{"formula": "SiO2 on GaN(1-100)", "case": "N vacancy (charge +3; 0.6 Å into the GaN from the interface; nearest its centre are O at 0.3 Å, Ga at 2.0 Å and Ga at 2.0 Å) in a stack", "xc": "PBEsol on HSE06 geometries", "remark": "atoms' shifts narrowly missed their lab check; one small model of the interface; includes a wider rearrangement of the stack; atoms move off their sites", "initial-state O 1s binding-energy shift caused by the defect (one atom 0.3 Å from the defect's centre) [eV]": 2.92, "initial-state Ga 2p binding-energy shift caused by the defect (one atom 2.0 Å from the defect's centre, the lower in value of 2 sorts there) [eV]": 1.23, "initial-state Ga 2p binding-energy shift caused by the defect (one atom 2.0 Å from the defect's centre, the higher in value of 2 sorts there) [eV]": 2.21, "initial-state Ga 2p binding-energy shift caused by the defect (one atom 2.1 Å from the defect's centre) [eV]": 1.05, "initial-state O 1s binding-energy shift caused by the defect (one atom 2.9 Å from the defect's centre) [eV]": 2.71, "initial-state Si 2p binding-energy shift caused by the defect (one atom 3.0 Å from the defect's centre) [eV]": 3.26}